Calculated properties

Within r2SCAN meta-GGA, a W_Hf-H_i pair in ZrHfO4 in No. 7 (overall spin moment 1 μB when the defect charge is +2, 2 μB when it is +1, metastable arrangement when it is +2) (remark: the pair isn't bound at some charges; such energies were too low in their lab check) is found to have a vertical transition energy for radiative electron capture, initial charge state +2 of 1.27 eV and a vertical absorption energy for exciting an electron from the defect at charge +1 to the conduction band of 2.89 eV.
Within optB88-vdW//rev-vdW-DF2, the reaction C2* → 2 C* on Al/Co-terminated CoAl(110) precovered with 14.3 Al per nm² (cell cross-section 0.91 nm^2) (remark: the same calculation in rev-vdW-DF2 missed its lab check on clean surfaces' barriers; an adsorbed state may be short-lived; the barrier may be too high, as the path starts above the reactants' lowest state; the surface itself rearranges) is found to have a forward barrier Ea,fwd, referenced to the adsorbed reactant of 0.90 eV.
a (01-12)-oriented hexagonal AlN surface in No. 186 (structure: wurtzite, slab: 18.3 Å, cut: stepped, surface cell: 6.21 × 7.96 Å, cell angle: 67°, site: Al on one of the two faces, depth below the outermost atom: 1.31 Å) was studied in r2SCAN meta-GGA (remark: may depend on the slab's thickness), where its Bader charge equals 2.39 e and its closest Al-N contact equals 1.991 Å.
The band of the C-H stretch of CH3 bonded to N (one mode per cell) at the reacting site after the step Hf-O-H* + SiH(NMe2)3 → Hf-O-SiH(NMe2)2* + HNMe2 (earlier: HfCl4 binds at O-H and loses Cl as HCl, then H2O replaces the grafted group's Cl with OH, releasing HCl (three times)) on (101) surface of α-cristobalite SiO2 with 4.9 Q³ silanols/nm² (supercell cross-section 1.6 nm²) was studied in rev-vdW-DF2 (remark: not checked against measurements; the product may have lower forms), where its out-of-plane IR intensity per cell equals 1.0 km/mol.
S-for-anion substituted P42/nmc HfO2, 6.25% of the anion sites (Hf32O60S4 periodic cell, no epitaxial constraint, relaxed lattice) was studied in r²SCAN+rVV10 (remark: this method missed its lab check; the tetragonal cell is distorted, and is tetragonal only on average), where its energy difference from the polar Pca2_1 phase, E − E(Pca2_1) equals 56.3 meV per formula unit.
interstitial B at the Σ3 (112)[1-10] symmetric tilt grain boundary in L12 Al3Sc (GB solute coverage = 1.22 atoms nm⁻²) was studied in r²SCAN + Landauer transport (remark: this method missed its lab check on pure metals' clean boundaries; may not be converged), where its added area-specific resistance vs. the undoped boundary equals 0.14 fΩ m², its ASR (area-specific resistance) equals 1.92 fΩ m², its average electron reflection coefficient equals 51.9 % and its area-normalised Landauer conductance, G/A equals 0.2703 ×10¹⁵ S/m².
the aqueous-phase reaction ScCl2(H2O)-NHSc(OH)2(H2O) + H2O2 breaking the Sc-N bond but not the O-O bond of H2O2 (cluster model of ScN) (microsolvated by 3 extra waters, 1 mol/L etchant, metal binds the entering ligand first) was studied in ωB97M-V/SMD//B3LYP-D4 (remark: this method missed its lab check; in ωB97M-V/SMD it lies below a neighboring minimum, so is no barrier from that side; includes the metal's uptake of water; the metal may hold too few waters; forms with a further bridge, which can be much lower, were left out), where its Gibbs free energy change from the isolated reactants to the second transition state (hydrogen transfer) at 25 °C equals -107.5 kJ mol⁻¹.
Within r²SCAN+rVV10, a ferroelectric Pca2_1 HfO2(111) film sandwiched between Ru(0001) electrodes under short-circuit conditions (6 cation planes thick, hcp Ru strained to fit the film, abrupt single-domain model, polarization counted from cubic fluorite, polarized from bottom to top, with one O vacancy just above cation plane 5 from the bottom (by its place in the cubic fluorite), on a site that is fourfold in the bulk, one per 45 Å², neutral cell, planes counted from the interface that the polarization points away from) (remark: not checked against measurements) is found to have a polar cation–anion off-centring along the film normal in cation layer 1 of 0.12 Å, a polar cation–anion off-centring along the film normal in cation layer 2 of 0.15 Å, a polar cation–anion off-centring along the film normal in cation layer 3 of 0.14 Å, a polar cation–anion off-centring along the film normal in cation layer 4 of 0.16 Å, a polar cation–anion off-centring along the film normal in cation layer 5 of 0.15 Å and a polar cation–anion off-centring along the film normal in cation layer 6 of 0.47 Å.